First-principles data

formula & case & functional & remark & result \\
\hline
methylated amorphous SiO$_2$ with 2.8 Si-CH$_3$/nm² and 1.4 OH/nm² (model of SiOCH) & reaction O-H* + HfCl4 → O-HfCl3* + HCl at a full inhibitor layer of (dimethylamino)trimethylsilane (bound by SiMe3(NMe2) + H* → SiC3H9* + C2H7N; 0.7 per nm²), 1.45 nm² cell, gas at 10 Pa & transition-state theory on rev-vdW-DF2//r2SCAN+rVV10 & not checked against measurements; one patch of a glass that a learned potential made; the slab may have a lower form; with estimated vibrations & Arrhenius activation energy of the reaction from the adsorbed state (250 °C) 0.58 eV; log10 of the rate constant of the reaction from the adsorbed state in s⁻¹ (250 °C) 7.1; log10 of the reverse rate constant in s⁻¹ (250 °C) 9.5; Arrhenius activation energy of desorption of the gaseous product (250 °C) 0.23 eV; log10 of the rate constant of desorption of the gaseous product in s⁻¹ (250 °C) 11.7; log10 of the reaction probability per collision (250 °C) -6.5 \\
Ru (0001), bare & reaction Ru(EtCp)(dmpd) → C14H19Ru* + H* (by C-H scission; Ru(EtCp)(dmpd) = (2,4-dimethylpentadienyl)(ethylcyclopentadienyl)ruthenium) at a full inhibitor layer of 3-hexyne (bound by hexyne → C6H9* + ½ H2; 3.2 per nm²), less one molecule per cell,, 1.57 nm² cell, gas at 10 Pa & transition-state theory on rev-vdW-DF2//r2SCAN+rVV10 & not checked against measurements; an unconfirmed saddle; with estimated vibrations & Arrhenius activation energy of the reaction from the adsorbed state (250 °C) 1.24 eV; log10 of the rate constant of the reaction from the adsorbed state in s⁻¹ (250 °C) 2.1; log10 of the reverse rate constant in s⁻¹ (250 °C) 8.5; log10 of the reaction probability per collision (250 °C) -12.7 \\